HfZrO4 (Pc), Pt on Hf's site, polar orthorhombic phase, Hf and Zr in alternate (001) planes, charge -4 by DFT-r2SCAN (remark: such values missed their lab check) => initial-state O 1s binding-energy shift from the perfect crystal (one atom 2.2 Å from the defect's centre, the 3rd highest in value of 3 sorts there) -0.92 eV, initial-state O 1s binding-energy shift from the perfect crystal (one atom 2.2 Å from the defect's centre, the 2nd highest in value of 3 sorts there) -0.19 eV, initial-state O 1s binding-energy shift from the perfect crystal (one atom 2.2 Å from the defect's centre, the highest in value of 3 sorts there) 0.05 eV, initial-state O 1s binding-energy shift from the perfect crystal (one atom 2.5 Å from the defect's centre) -1.16 eV, initial-state O 1s binding-energy shift from the perfect crystal (one atom 2.6 Å from the defect's centre) -1.18 eV, initial-state O 1s binding-energy shift from the perfect crystal (one atom 2.7 Å from the defect's centre) -1.06 eV